BKMnO3 (P2_13) by r²SCAN+U -> gain of a spin spiral over the lowest collinear order 4.3 meV per magnetic atom, twist of the spin spiral 169 ° per nm, period of the spin spiral 21 Å, angle from collinear of the spiral's nearest spins that turn 60 °